DFT results

Q: What does r²SCAN give for orthorhombic La₂FeC₂ (Pnma, orthorhombic)?
A: The formation energy is -0.11 eV per atom.

Q: What does r2SCAN+rVV10 give for monoclinic TlAgSbTe₃ (P2₁/m, monoclinic)?
A: The formation energy is -0.14 eV per atom.